First-principles data

formula; space group; method; result
Ca2InSn3; Cmmm; r²SCAN; total DOS at the Fermi energy calculated with SOC 0.44 per eV per atom
C6H8Ag2N4O6S; P-1; r²SCAN+rVV10; "average QTAIM charge of Ag 0.69 e; average QTAIM charge of C 0.43 e; average QTAIM charge of O -1.36 e; average QTAIM charge of N -0.76 e; average QTAIM charge of H 0.40 e; average QTAIM charge of S 4.03 e"
Sc2RhCuIn4; Amm2; r²SCAN; "Sc 3d orbital occupancy per atom 1.8; occupied Sc 3d band centre relative to EF -1.71 eV; Rh 4d orbital occupancy per atom 8.5; occupied Rh 4d band centre relative to EF -2.40 eV; Cu 3d orbital occupancy per atom 9.7; occupied Cu 3d band centre relative to EF -3.49 eV"
BaPuTiO6; P-31c; r²SCAN+U; "minimum Ti–O interatomic distance 1.97 Å; minimum Pu–O interatomic distance 2.06 Å; minimum Ba–O interatomic distance 2.71 Å"
ordered CaNi2Sn0.5Ge1.5; P-4m2; r²SCAN; "Ni 3d orbital occupancy per atom 8.9; occupied Ni 3d band centre relative to EF -1.97 eV; Sn 5s orbital occupancy per atom 1.4; occupied Sn 5s band centre relative to EF -7.94 eV; Sn 5p orbital occupancy per atom 3.0; occupied Sn 5p band centre relative to EF -3.57 eV"
SrScMg2In4; R-3m; r²SCAN; "volume-normalised absorption cross-section of a small spherical particle in water over 400–700 nm 14 μm²/μm³; volume-normalised absorption cross-section of a small spherical particle in water over 700–1350 nm 4.4 μm²/μm³"
BaFeCr2O8; P-1; r²SCAN+U; "avg. Bader vol. (Ba) 23.9 Å3; avg. Bader vol. (Fe) 8.8 Å3; avg. Bader vol. (Cr) 7.3 Å3; avg. Bader vol. (O) 16.3 Å3"
TlAuVCl6; P1; r²SCAN+U+rVV10; "avg. Bader vol. (Tl) 29.2 Å3; avg. Bader vol. (Au) 28.0 Å3; avg. Bader vol. (V) 8.6 Å3; avg. Bader vol. (Cl) 28.3 Å3"
ordered SrSe0.5S0.5; P4/mmm; r²SCAN+rVV10; energy separation ΔE to the next valence band 0.00 eV
Nb2VRh; P42/mmc; r²SCAN; "reflectance at 450 nm 64 %; reflectance at 550 nm 65 %; reflectance at 633 nm 66 %; reflectance at 650 nm 66 %"
Tl2PuSbTe4; P2/m; r²SCAN+rVV10; "hole effective mass at 7° from the c* axis 0.26 m0; hole effective mass at 7° from the a axis 0.38 m0; effective mass of holes in the b direction 0.41 m0"
C10H7NS; P-1; r²SCAN+rVV10; enthalpy of formation 0.05 eV/atom
Mg4MnPd15; P4/mmm; r²SCAN; DOS at the Fermi level 0.89 per eV per atom
C11H8FN3O; Pc; r²SCAN+rVV10 shifted to the HSE06 gap; "nb(589 nm) 1.65; principal index of refraction at λ = 589 nm with vibration direction 5° from c 1.94; refractive index (589 nm, nearly ⊥ bc plane) 2.11"
Sr8La3Ru3O21; P1; HSE; computed smallest direct gap 0.88 eV
CaPt2In5; Immm; r²SCAN; enthalpy of formation -0.58 eV/atom
Ba2InSbO; P21/m; r²SCAN+rVV10 shifted to the HSE06 gap; "principal index of refraction at λ = 589 nm with vibration direction 47° from c 2.87; 589 nm refractive index along an indicatrix axis inclined at 32° to a 3.38; nb(589 nm) 3.83"
C6H7N3; P21/c; r²SCAN+rVV10; "Pugh ratio (K/G) 2.84; longitudinal elastic wave velocity (vl) 3.77 km/s; transverse speed of sound 1.85 km/s; mean sound velocity vm 2.07 km/s; Debye temperature TD 290 K; minimum lattice thermal conductivity 0.92 W/(m K)"
La2Rh4InSb3; P-4m2; r²SCAN; mean atomic volume 21.7 Å^3/atom
zircon-type uranous silicate; -; r²SCAN+U; "U 6d orbital occupancy per atom 1.4; centre of gravity of the occupied U 6d states with respect to the top of the valence band -5.17 eV; U 5f orbital occupancy per atom 2.6; centre of gravity of the occupied U 5f states with respect to the top of the valence band -1.02 eV; Si 3p orbital occupancy per atom 0.8; centre of gravity of the occupied Si 3p states with respect to the top of the valence band -5.94 eV"
Pu3Al; Pm-3m; r²SCAN; "ε″ (interband, 3 eV) 13; ε″ (interband, 5 eV) 7.5"
Ta2Cr3Mn; R-3m; r²SCAN; absolute local spin moment on Mn including SOC 2.30 μ_B
La3Ni4Ga4; I-43m; r²SCAN; "net magnetization 0.071 T; spin polarisation P(EF) 66 %"
Sr3CrTa2O9; P-3m1; r²SCAN+U; "hyperbolic bandwidth 0.00 eV; mean interband ε″ (800–2500 nm) 0.89"
LaNi; Pnma; r²SCAN; DOS at the Fermi level 0.76 per eV per atom
Er2Cu2O5; Pna21; r²SCAN+U; enthalpy of formation -2.60 eV/atom
NaTi2Cl7; P21/m; r²SCAN+U+rVV10; magnetic moment per atom 0.00 Bohr magnetons per atom
C6H10S; C2/c; r²SCAN+rVV10; "C 2p orbital occupancy per atom 3.2; centre of gravity of the occupied C 2p states with respect to the top of the valence band -4.89 eV; H 1s orbital occupancy per atom 0.7; centre of gravity of the occupied H 1s states with respect to the top of the valence band -5.48 eV; S 3p orbital occupancy per atom 4.2; centre of gravity of the occupied S 3p states with respect to the top of the valence band -2.18 eV"
C16H16Au2Cl4CuN10; C2/m; r²SCAN+rVV10 shifted to the HSE06 gap; "nb(589 nm) 1.60; principal index of refraction at λ = 589 nm with vibration direction 13° from c 1.71; 589 nm refractive index along an indicatrix axis inclined at 28° to a 1.85"
Ce2Hf2O5S2; I4/mmm; r²SCAN shifted to the HSE06 gap; "static index of refraction (electronic only) 2.10; electronic contribution to the dielectric constant 4.40; refractive index at a wavelength of 589 nm 2.17; Δn (long-wavelength limit) 0.064; birefringence at a wavelength of 589 nm 0.142; energy at which direct absorption first reaches 1 per micrometre 2.49 eV"
K3IBr2; P-3m1; r²SCAN+rVV10; "minimum K–Br interatomic distance 3.29 Å; minimum K–I interatomic distance 3.46 Å"
SrYAu2Ge2; P-3m1; r²SCAN; ρλ figure of merit along the worst transport axis 47.5 ×10⁻¹⁶ Ω m²